First-principles data

Task: estimate the N12 result for a neutral Cd-on-Mn antisite defect (6-fold site) in cubic Mn7CdO12 (40 atoms per supercell, pure elements as reference) (remark: doubtful: it includes the strain energy of another functional's geometry).
Answer: ΔEf 1.78 eV

Q: What does r²SCAN give for a neutral In vacancy defect (site 2 of 2) in tetragonal Ag15In4Sn [P4/mmm] (40 atoms per supercell, pure elements as reference)?
A: The ΔEf is 0.82 eV.

Q: What does SevenNet-0 (machine-learned potential) give for a neutral Mn-on-Mo antisite defect in rhombohedral Mo2CrMn3 [R-3m] (24 atoms per supercell, pure elements as reference)?
A: The ΔEf is 0.04 eV.

Task: estimate the vdW-DF result for a neutral Ga-on-Cu antisite in Cu2Ga2SeTe3 [C2] (32-atom cell, from the pure elements) (remark: doubtful: it includes the strain energy of another functional's geometry).
Answer: ΔEf 1.74 eV